Simulation summary

crystal  symmetry  theory  result  measured
IrAsSe  Pca21  r2SCAN+rVV10  density ρ 10.89 g cm⁻³; decomposition energy ΔEd (compound minus competing phases) -143 meV atom⁻¹; crystal binding energy relative to isolated atoms 5.08 eV atom⁻¹  IrAsSe (pyrite-type derivative): density = 10.97 g/cm³ (298 K, X-ray density)
orthorhombic LaBi2Cu3O3S3  Pmmn  DFT-r2SCAN  density ρ 7.53 g cm⁻³; decomposition energy ΔEd (compound minus competing phases) -9 meV atom⁻¹; crystal binding energy relative to isolated atoms 4.40 eV atom⁻¹  -
Mg5Co2O8  Immm  r2SCAN+U  density ρ 4.18 g cm⁻³; decomposition energy ΔEd (compound minus competing phases) 49 meV atom⁻¹  -
Ir2CuB  P63/mmc  DFT-r2SCAN  density ρ 16.00 g cm⁻³; decomposition energy ΔEd (compound minus competing phases) 38 meV atom⁻¹; crystal binding energy relative to isolated atoms 6.19 eV atom⁻¹; Fermi-level density of states 0.40 per eV per atom  -
monoclinic Y4Al2O9  P2_1/c  DFT-r2SCAN  density ρ 4.51 g cm⁻³; decomposition energy ΔEd (compound minus competing phases) 20 meV atom⁻¹; crystal binding energy relative to isolated atoms 6.98 eV atom⁻¹  density = 4.497 g/cm³ (ceramic, 99.5% dense, spark plasma sintered at 1800 C, Archimedes)
cubic ordered Hg0.25Cd0.75S  P-43m  r2SCAN+rVV10  density ρ 5.50 g cm⁻³; decomposition energy ΔEd (compound minus competing phases) 15 meV atom⁻¹; crystal binding energy relative to isolated atoms 2.75 eV atom⁻¹  -
cubic HfPdGe  F-43m  DFT-r2SCAN  density ρ 10.46 g cm⁻³; decomposition energy ΔEd (compound minus competing phases) 82 meV atom⁻¹; crystal binding energy relative to isolated atoms 5.56 eV atom⁻¹  -
ScMnSi  P-62m  DFT-r2SCAN  density ρ 4.30 g cm⁻³; decomposition energy ΔEd (compound minus competing phases) 8 meV atom⁻¹; crystal binding energy relative to isolated atoms 4.65 eV atom⁻¹; Fermi-level density of states 0.56 per eV per atom  density = 4.44 g/cm³ (Fe2P type, X-ray density, X-ray diffraction)
monoclinic Cu2TiO3  C2/m  DFT-r2SCAN  density ρ 4.38 g cm⁻³; decomposition energy ΔEd (compound minus competing phases) 83 meV atom⁻¹; crystal binding energy relative to isolated atoms 5.34 eV atom⁻¹  -
orthorhombic K2ZnGeO4  Pca2_1  DFT-r2SCAN  density ρ 3.84 g cm⁻³; decomposition energy ΔEd (compound minus competing phases) -24 meV atom⁻¹; crystal binding energy relative to isolated atoms 4.18 eV atom⁻¹  -
delafossite silver iron oxide  R-3m  r2SCAN+U  density ρ 6.51 g cm⁻³; decomposition energy ΔEd (compound minus competing phases) -30 meV atom⁻¹  density = 6.39 g/cm³ (delafossite, single crystal, Berman balance in toluene)
rhombohedral Y17Zr20N40  R-3m  DFT-PBEsol  density ρ 6.37 g cm⁻³; decomposition energy ΔEd (compound minus competing phases) 56 meV atom⁻¹; Fermi-level density of states 0.16 per eV per atom  -
InN  Pnnm  DFT-r2SCAN  density ρ 6.78 g cm⁻³; decomposition energy ΔEd (compound minus competing phases) 21 meV atom⁻¹; crystal binding energy relative to isolated atoms 3.67 eV atom⁻¹  InN (P63mc): density = 6.88 g/cm³, cohesive energy = 3.86 eV per atom (heats of formation)
pyrochlore samarium dititanate  -  DFT-HSE06  density ρ 6.35 g cm⁻³; decomposition energy ΔEd (compound minus competing phases) 24 meV atom⁻¹  -
orthorhombic CsRbCa2HfNb2O10  Pmc2_1  DFT-r2SCAN  density ρ 5.49 g cm⁻³; decomposition energy ΔEd (compound minus competing phases) 2 meV atom⁻¹; crystal binding energy relative to isolated atoms 6.20 eV atom⁻¹  -
monoclinic Cs2Li3WAs3Se  P2_1/c  DFT-r2SCAN  density ρ 4.66 g cm⁻³; crystal binding energy relative to isolated atoms 3.32 eV atom⁻¹  -
hexagonal BaNb3O6  P6_3/mcm  DFT-r2SCAN  density ρ 5.65 g cm⁻³; decomposition energy ΔEd (compound minus competing phases) 22 meV atom⁻¹; crystal binding energy relative to isolated atoms 6.70 eV atom⁻¹; Fermi-level density of states 0.18 per eV per atom  -
monoclinic La47Ni15CuC  Cm  DFT-r2SCAN  density ρ 6.52 g cm⁻³; decomposition energy ΔEd (compound minus competing phases) 33 meV atom⁻¹; crystal binding energy relative to isolated atoms 4.30 eV atom⁻¹; Fermi-level density of states 1.02 per eV per atom  -
rhombohedral Pt4Sn4Te3S  R3  r2SCAN+rVV10  density ρ 10.41 g cm⁻³; decomposition energy ΔEd (compound minus competing phases) 47 meV atom⁻¹; crystal binding energy relative to isolated atoms 4.63 eV atom⁻¹  -
trigonal Sc18Sn4N17  P-3m1  r2SCAN+rVV10  density ρ 4.98 g cm⁻³; decomposition energy ΔEd (compound minus competing phases) 17 meV atom⁻¹; crystal binding energy relative to isolated atoms 6.38 eV atom⁻¹; Fermi-level density of states 0.13 per eV per atom  -
monoclinic RbTi5O8  Cm  DFT-r2SCAN  density ρ 4.27 g cm⁻³; decomposition energy ΔEd (compound minus competing phases) 58 meV atom⁻¹; crystal binding energy relative to isolated atoms 6.33 eV atom⁻¹; Fermi-level density of states 0.25 per eV per atom  -
SmPt4In  F-43m  DFT-r2SCAN  density ρ 15.67 g cm⁻³; decomposition energy ΔEd (compound minus competing phases) -4 meV atom⁻¹; Fermi-level density of states 0.56 per eV per atom  -
triclinic Zn2In2Al3SbN8  P1  r2SCAN+rVV10  density ρ 5.65 g cm⁻³; crystal binding energy relative to isolated atoms 4.47 eV atom⁻¹  -
rhombohedral CsPt3In5Ga  R-3m  r2SCAN+rVV10  density ρ 8.72 g cm⁻³; crystal binding energy relative to isolated atoms 4.06 eV atom⁻¹; Fermi-level density of states 0.461 per eV per atom  -